{"formula": "AuSc7S5", "sg": "Cmcm", "xc": "DFT-r2SCAN", "Vzz at the Au nucleus [×10²¹ V/m²]": -18.6, "η of the EFG at Au": 0.84, "Au quadrupolar coupling magnitude [MHz]": 246, "highest Au NQR frequency [MHz]": 137}
{"formula": "Ag₂HgSiSe₂S₂", "sg": "C2", "xc": "DFT-r2SCAN", "Vzz at the Hg nucleus [×10²¹ V/m²]": 23.5, "η of the EFG at Hg": 0.46, "Hg quadrupolar coupling magnitude [MHz]": 220, "highest Hg NQR frequency [MHz]": 114}
{"formula": "Ca₂AuO₂Cl", "sg": "R3̄m", "xc": "DFT-r2SCAN", "Vzz at the Au nucleus [×10²¹ V/m²]": -45.1, "η of the EFG at Au": 0.00}
{"formula": "HgIr₂S₄", "sg": "Fd3̄m", "xc": "DFT-r2SCAN", "Vzz at the Hg nucleus [×10²¹ V/m²]": 0.00, "Vzz at the Ir nucleus [×10²¹ V/m²]": -12.9, "η of the EFG at Ir": 0.00, "Ir quadrupolar coupling magnitude [MHz]": 254, "highest Ir NQR frequency [MHz]": 127}
{"formula": "Mn2RhPt", "sg": "P4/mmm", "xc": "DFT-r2SCAN", "Vzz at the Pt nucleus [×10²¹ V/m²]": 10.4, "η of the EFG at Pt": 0.00}
{"formula": "U₂PtC₂", "sg": "I4/mmm", "xc": "DFT-r2SCAN", "Vzz at the Pt nucleus [×10²¹ V/m²]": -45.0, "η of the EFG at Pt": 0.00}
{"formula": "CaIr(BO₃)₂", "sg": "R3̄", "xc": "DFT-r2SCAN", "Vzz at the Ir nucleus [×10²¹ V/m²]": 39.8, "η of the EFG at Ir": 0.13}
{"formula": "Y₄PtAl", "sg": "F4̄3m", "xc": "DFT-r2SCAN", "Vzz at the Pt nucleus [×10²¹ V/m²]": 40.2, "η of the EFG at Pt": 0.00}
{"formula": "Sc₄AuSiN", "sg": "Cmcm", "xc": "DFT-r2SCAN", "Vzz at the Au nucleus [×10²¹ V/m²]": 50.4, "η of the EFG at Au": 0.22, "Au quadrupolar coupling magnitude [MHz]": 667, "highest Au NQR frequency [MHz]": 336}
{"formula": "La₂Pd₄AuGe₃", "sg": "P4̄m2", "xc": "DFT-r2SCAN", "Vzz at the Au nucleus [×10²¹ V/m²]": 14.9, "η of the EFG at Au": 0.00}
{"formula": "LaIrAl₄Si₂", "sg": "P4/mmm", "xc": "DFT-r2SCAN", "Vzz at the Ir nucleus [×10²¹ V/m²]": 9.96, "η of the EFG at Ir": 0.00}
{"formula": "Y2IrPdIn4", "sg": "Amm2", "xc": "DFT-r2SCAN", "Vzz at the Ir nucleus [×10²¹ V/m²]": 8.58, "η of the EFG at Ir": 0.97, "Ir quadrupolar coupling magnitude [MHz]": 169, "highest Ir NQR frequency [MHz]": 97.1, "Vzz at the Pd nucleus [×10²¹ V/m²]": 2.26}
{"formula": "Ta₄Nb₄Pt", "sg": "I4/mmm", "xc": "DFT-r2SCAN", "Vzz at the Ta nucleus [×10²¹ V/m²]": 2.64, "Ta quadrupolar coupling magnitude [MHz]": 202, "highest Ta NQR frequency [MHz]": 43.3}
{"formula": "ErAu₄", "sg": "I4/m", "xc": "DFT-r2SCAN", "Vzz at the Au nucleus [×10²¹ V/m²]": -8.13, "η of the EFG at Au": 0.64, "Au quadrupolar coupling magnitude [MHz]": 108, "highest Au NQR frequency [MHz]": 57.4}
{"formula": "Y₃Sc₃IrSi₂", "sg": "P6̄2m", "xc": "DFT-r2SCAN", "Vzz at the Ir nucleus [×10²¹ V/m²]": 4.61, "η of the EFG at Ir": 0.00, "Ir quadrupolar coupling magnitude [MHz]": 90.9, "highest Ir NQR frequency [MHz]": 45.5}
{"formula": "La₂MgIr₂Al", "sg": "Ibam", "xc": "DFT-r2SCAN", "Vzz at the Ir nucleus [×10²¹ V/m²]": -18.2, "η of the EFG at Ir": 0.38, "Ir quadrupolar coupling magnitude [MHz]": 360, "highest Ir NQR frequency [MHz]": 184}